Simulation summary

Q: What does HSE give for interstitial Si (Si_i) in orthorhombic Sb2Se3?
A: The r_min(Si–Se), charge state q = +4 is 2.22 Å, the r_min(Si–Se), charge state q = +2 is 2.26 Å and the r_min(Si–Se), charge state q = 0 is 2.28 Å.